Computed values

1. trigonal CoNi4Cu3 in P3m1, no. 156, Ag substituting for Cu (Ag_Cu) (next to 3 Co and 9 Cu), x_Ag = 8.33%: r²SCAN density of states within about 0.4 eV of the Fermi energy 0.882 states/eV per atom, spin polarization near the Fermi level -64.97 %, largest local spin magnetic moment μ_spin 1.952 Bohr magnetons